Calculations on NbP (I41md) (+1.5% uniaxial strain along [001]) with PBE yield an avg. transverse strain εT of -0.368 %.

With rVV10, we obtain for GeBi4Te7 (No. 164) (uniaxial strain ε = -1.5% along [1-100]) an avg. transverse strain εT of 0.479 %.

Calculations on Zn2SbBr (P3m1) (+2% uniaxial strain along [1-100]) with PBE+D3(BJ) yield an avg. transverse strain εT of -0.774 %.

Calculations on B2AsSb (No. 160) (uniaxial strain ε = -1% along [0001]) with PBEsol yield an avg. transverse strain εT of 0.129 %.